Simulation summary

BaHgSbH (P3m1, #156) / HSE06 / atomic volume 26 Å³/atom
RbNbWO6 (Cc) / r2SCAN / atomic volume 16 Å³/atom